DFT results

compound; case; method; remark; result
Ti vacancy on Si/Ti-terminated C54 TiSi2(100); ideal bulk-terminated cut, axes labelled a < b < c; PBEsol + transition-state theory with r²SCAN vibrations; "the same calculation in r2SCAN missed its lab check on pure metals' adatoms; a lower path may exist; may depend on the cell's size; may not be converged with the cell's size; this ideal face wouldn't be stable in equilibrium"; log₁₀(D∥ / cm² s⁻¹) of the defect at 300 °C, parallel to [0-11] -13.7
V_Pd at the Si-terminated (100) surface of MnP-type PdSi; ideal bulk-truncated surface; PBEsol + transition-state theory with r²SCAN vibrations; "the same calculation in r2SCAN missed its lab check on pure metals' adatoms; its lowest form is Si vacancy plus Si on Pd's site; another, rearranged cut of this plane is lower; this ideal face wouldn't be stable in equilibrium"; log10 D of the defect itself, not weighted by its concentration, in cm²/s at 300 °C across [010] -12.3